GGA-PBEsol gives the (110) surface of TaVC2 (P4/mmm) (6.5 Å film) a ⟨dNN⟩ of 2.083 Å, a geometric slab thickness excluding atomic radii of 4.463 Å and a shortest interatomic distance d_min of 1.964 Å.

HSE predicts that a (11-20)-oriented film of ordered TaAs0.5P0.5 (approx. thickness 10 Å, Sb instead of the outermost As) (remark: doubtful: the gap is so narrow that the bands may be crossed or inverted) has a computed band gap of 0.12 eV.

r²SCAN predicts that Tl3Br2I (P-6m2) has a computed smallest direct gap of 2.108 eV.

PBE+D3 gives a neutral gallium monovacancy (site 2 of 2) in hexagonal GaSe (#187) (32-atom host supercell, Se-rich regime) (remark: doubtful: it includes the strain energy of another functional's geometry) an E_f of 1.42 eV.

GGA-PBEsol gives tetragonal SrPbSi2O6 (#123) an electron effective mass m* of 0.31 m_0.

GGA-PBE gives a substitutional oxygen impurity at the nitrogen site (next to 2 Ti and 4 Zr) in orthorhombic ZrTiN (#65) (x_O = 12.5%) a density of states within about 0.4 eV of the Fermi energy of 0.557 states/eV per atom.

SevenNet-0 (machine-learned potential) gives the (010) facet of double perovskite MgLa2TiO6 (8.5 Å thick film) a surface energy per unit area of 0.97 J m-2.

LDA gives Al3InGa2P2Sb4 (C2) an average volume per atom of 25.9 Å³/atom.